InAlAsSb (Pmm2) by SCAN (remark: doubtful: it includes the strain energy of another functional's geometry) => formation energy -0.28 eV/atom
FeMoP<sub>2</sub> (P-3m1, No. 164) by GGA-PBE => formation energy -0.54 eV/atom
ScInO<sub>3</sub> (R3c, No. 161) by GGA-PBE => formation energy -2.50 eV/atom
GePb<sub>3</sub>C<sub>3</sub>Sn (Pm, No. 6) by GGA-PBEsol => formation energy 1.18 eV/atom
FeSb (P6<sub>3</sub>/mmc, No. 194), magnetic ordering: ferromagnetic by BLYP (remark: doubtful) => formation energy 0.17 eV/atom; vs experimental value: FeSb (P63/mmc): formation enthalpy -10 kJ/mol
BaFeHfO4 (I4mm) by GGA-PBEsol => formation energy -2.48 eV/atom
AgPt<sub>7</sub> (Fm-3m, No. 225) by GGA-PBEsol => formation energy 0.00 eV/atom
Sn<sub>3</sub>C<sub>2</sub>Ge (Cm, No. 8) by GGA-PBEsol => formation energy 0.68 eV/atom
SmMn2Ni4Ge4 (I-42m) by GGA-PBE => formation energy -0.30 eV/atom
TiSi<sub>5</sub>N<sub>8</sub> (R-3m, No. 166) by MACE-MPA-0 (machine-learned potential) => formation energy -0.98 eV/atom
Ge<sub>4</sub>SSe<sub>2</sub>Te (Pm, No. 6) by rVV10 => formation energy -0.24 eV/atom
cubic ZrSrO<sub>3</sub> by LAK => formation energy -3.61 eV/atom; vs experimental value: ZrSrO3 (Pnma): formation enthalpy -1778.2 kJ/mol (298 K)
InYN<sub>2</sub> (C2/m, No. 12), C2/m atomic arrangement by r²SCAN (remark: doubtful: it includes the strain energy of another functional's geometry) => formation energy -0.97 eV/atom
ZrCoLu<sub>2</sub>O<sub>6</sub> (Fm-3m, No. 225) by GGA-PBE => formation energy -2.31 eV/atom
ZnIn<sub>2</sub>Ge (Cmcm, No. 63) by GGA-PBE => formation energy 0.12 eV/atom
NbTlPb<sub>2</sub>O<sub>6</sub> (Amm2, No. 38) by LDA => formation energy -1.85 eV/atom
Ni<sub>2</sub>Nb<sub>8</sub>SiSb (P422, No. 89) by GGA-PBEsol => formation energy -0.22 eV/atom
Al<sub>5</sub>W<sub>3</sub> (Pmmm, No. 47) by PET-OMAD-S (machine-learned potential) => formation energy 0.05 eV/atom
Y<sub>3</sub>BePS<sub>4</sub> (P-43m, No. 215) by LDA => formation energy -1.72 eV/atom
MoHf<sub>3</sub>Si<sub>4</sub> (Pm, No. 6) by SCAN (remark: doubtful: it includes the strain energy of another functional's geometry) => formation energy -0.61 eV/atom
Ag<sub>2</sub>AuIrLu<sub>4</sub> (R-3m, No. 166) by vdW-DF-cx => formation energy -0.65 eV/atom
ZnGeVO<sub>4</sub> (Pnma, No. 62) by PBE+U => formation energy -2.02 eV/atom
V<sub>2</sub>ZrNbSi<sub>4</sub> (Pmm2, No. 25) by PET-OMat-S (machine-learned potential) => formation energy -0.36 eV/atom
MnFePd2 (I-4m2) by PET-OMat-S (machine-learned potential) (remark: not the ground state) => formation energy -0.08 eV/atom